Calculated properties

RP-phase Ca4Hf3O10, stress-free, space group P21/c, the ideal Ruddlesden-Popper cell's axes a ≤ b, single domain at 0 K and fixed strain
functional: r2SCAN+rVV10 with PBEsol's Born charges and ε∞
remark: the Ruddlesden-Popper cell can't hold tilts that may lower it
static dielectric constant ε0 in the a direction: 21.7
static relative permittivity along the b axis: 21.7
c-axis static κ: 19.9

perovskite-type SrTiO3 in which barium replaces 1 of the strontium atoms in 4 formula units, (001) film at +3% biaxial strain, space group Pmm2, pseudocubic axes a ≤ b, single domain at 0 K and fixed strain
functional: r2SCAN+rVV10 with its own Born charges and ε∞
remark: this method missed its lab check; for one orientation of the dopants; the cell is polar, so this may be a frozen ferroelectric's response; its symmetry isn't settled; omits the quantum motion that keeps real SrTiO3 non-polar
static dielectric constant ε0 in the a direction: 40.7
static relative permittivity along the b axis: 40.7
c-axis static κ: 62.7

perovskite polymorph of PrAlO3, fully relaxed, space group R-3c, pseudocubic a ≤ b ≤ c, single-domain response at constant strain, 0 K
functional: DFT-PBEsol
static dielectric constant ε0 in the a direction: 24.2
static relative permittivity along the b axis: 24.3
c-axis static κ: 24.3

RP-phase Sr4Zr3O10, stress-free, space group P21/c, the ideal Ruddlesden-Popper cell's axes a ≤ b, single domain at 0 K and fixed strain
functional: DFT (LDA)
remark: the Ruddlesden-Popper cell can't hold tilts that may lower it
static dielectric constant ε0 in the a direction: 30.2
static relative permittivity along the b axis: 30.2
c-axis static κ: 20.8

RP-phase Ca4Ti3O10, stress-free, space group P21/c, the ideal Ruddlesden-Popper cell's axes a ≤ b, single domain at 0 K and fixed strain
functional: r2SCAN+rVV10 with PBEsol's Born charges and ε∞
remark: this method missed its lab check; the Ruddlesden-Popper cell can't hold tilts that may lower it
static dielectric constant ε0 in the a direction: 166
static relative permittivity along the b axis: 166
c-axis static κ: 33.8

perovskite polymorph of BaSnO3, stress-free, space group Pm-3m, pseudocubic axes a ≤ b ≤ c, single domain at 0 K and fixed strain
functional: r2SCAN+rVV10 with its own Born charges and ε∞
static dielectric constant ε0 in the a direction: 18.0
static relative permittivity along the b axis: 18.0
c-axis static κ: 18.1

Ruddlesden-Popper Ba3Hf2O7, stress-free, space group I4/mmm, the ideal Ruddlesden-Popper cell's axes a ≤ b, single domain at 0 K and fixed strain
functional: DFT-PBEsol
static dielectric constant ε0 in the a direction: 41.0
static relative permittivity along the b axis: 41.0
c-axis static κ: 23.2

perovskite polymorph of CaHfO3, orthorhombic Pnma, pseudocubic axes a ≤ b ≤ c, single domain at 0 K, cell clamped at its zero-stress geometry
functional: DFT (LDA)
static dielectric constant ε0 in the a direction: 38.6
static relative permittivity along the b axis: 23.9
c-axis static κ: 23.9

perovskite-type SrTiO3 in which zinc replaces 1 of the strontium atoms in 4 formula units, stress-free, space group Pm, pseudocubic axes a ≤ b ≤ c, single domain at 0 K and fixed strain
functional: r2SCAN+rVV10 with its own Born charges and ε∞
remark: this method missed its lab check; the cell is polar, so this may be a frozen ferroelectric's response; omits the quantum motion that keeps real SrTiO3 non-polar
static dielectric constant ε0 in the a direction: 59.1
static relative permittivity along the b axis: 92.3
c-axis static κ: 22.3

perovskite polymorph of TbScO3, orthorhombic Pnma, pseudocubic axes a ≤ b ≤ c, single domain at 0 K, cell clamped at its zero-stress geometry
functional: DFT (LDA)
static dielectric constant ε0 in the a direction: 27.1
static relative permittivity along the b axis: 22.8
c-axis static κ: 22.8

rutile TiO2, (001) film strained 25% of the way to the lattice of WO2, space group I-4, the ideal rutile cell's axes a ≤ b, single domain at 0 K and fixed strain
functional: r2SCAN+rVV10 with its own Born charges and ε∞
remark: this method missed its lab check; its symmetry isn't settled; undoped rutile TiO2 comes out much too soft
static dielectric constant ε0 in the a direction: 164
static relative permittivity along the b axis: 164
c-axis static κ: 300

perovskite NaTaO3, stress-free, space group Pnma, pseudocubic axes a ≤ b ≤ c, single domain at 0 K and fixed strain
functional: DFT (LDA)
remark: the same calculation in r2SCAN+rVV10 missed its lab check; the soft mode is very sensitive to the pseudopotentials
static dielectric constant ε0 in the a direction: 110
static relative permittivity along the b axis: 110
c-axis static κ: 116